Calculated properties

r2SCAN run on alpha-quartz SiO₂ (P3₂21), Li–N complex (Liᵢ–N_O), charge 0, atom: Si with 1 N at 1.63 Å, 3 O at 1.63 to 1.69 Å and 1 Li at 2.52 Å, 1.6 Å from the defect finished: ground-state Bader charge of Si = 3.18 e, shift in the QTAIM atomic charge of Si from its value in the defect-free crystal = -0.05 e
r2SCAN on r2SCAN+rVV10 geometries run on bare Si(100), with buckled dimers (p(2×2)), surface Si atom (bonded to 3 Si, and to Cl of the adsorbate; 0.3 Å below the adsorbate-free surface's top heavy atom; one of 4 alike) beside reacted SnCl4 (split into Cl2Sn (on Si) and 2 × Cl (on Si)), coverage 0.85 per nm² (remark: other products may be lower) finished: ground-state Bader charge of Si = 0.60 e, Bader charge of Si with the core hole (hole charge included) = -0.52 e, peak-to-peak variation of the initial-state silicon 2p3/2 shift among like atoms = 0.21 eV